{"compound": "RbH2PO3S", "space_group": "Cm, #8", "method": "HSE06", "calculated E_g^dir [eV]": 5.96, "calculated E_g^SOC [eV]": 5.90}
{"compound": "Er-Ni-In compound Er2Ni2In", "space_group": "P4/mbm, #127", "method": "r2SCAN", "real part of the dielectric function at 633 nm": -3.8, "imaginary part of the dielectric function at 633 nm": 18}
{"compound": "AcFeN3 (actinium iron nitride)", "space_group": "C2/m, #12", "method": "r2SCAN", "E_f [eV per atom]": -0.6}
{"compound": "Fr2LiYbCl6 (francium lithium ytterbium chloride)", "space_group": "Fm-3m, #225", "method": "r²SCAN+rVV10", "principal EFG component V_zz at the Fr site [×10²¹ V/m²]": -0.20, "EFG asymmetry parameter η at the Fr site": 0.00, "principal EFG component V_zz at the Li site [×10²¹ V/m²]": 0.00, "principal EFG component V_zz at the Cl site [×10²¹ V/m²]": 5.46, "EFG asymmetry parameter η at the Cl site": 0.13, "absolute value of eQV_zz/h at the chlorine nucleus [MHz]": 10.8}
{"compound": "VSb2 (vanadium antimonide)", "space_group": "I4/mcm, #140", "method": "r2SCAN", "remark": "metallic, and in good metals electrons carry most of the heat", "B/G": 2.03, "longitudinal sound velocity [km/s]": 3.95, "transverse sound velocity [km/s]": 2.16, "v_m [km/s]": 2.40, "Debye temperature [K]": 258, "minimal lattice thermal conductivity (k_min) [W/(m·K)]": 0.60}
{"compound": "FrIrO3", "space_group": "P63/mmc", "method": "r2SCAN", "closest Ir–O contact distance [Å]": 1.97, "closest Fr–O contact distance [Å]": 3.29}
{"compound": "Y-Zn-Ga compound YZnGa", "space_group": "P63/mmc, #194", "method": "r2SCAN", "reflectivity for light of wavelength 450 nm [%]": 39, "reflectivity for light of wavelength 550 nm [%]": 43, "reflectivity for light of wavelength 633 nm [%]": 55, "reflectivity for light of wavelength 650 nm [%]": 57}
{"compound": "RaSn(BO3)2", "space_group": "R-3, #148", "method": "r2SCAN", "closest B–O contact distance [Å]": 1.38, "closest Sn–O contact distance [Å]": 2.05, "closest Ra–O contact distance [Å]": 2.81}